Computed values

kinetic Monte Carlo on BEEF-vdW (VASP) run on O/Pt(1 ML)/Ru(0001) (10 L O₂ dosed at 450 K) finished: O coverage = 0.00 ML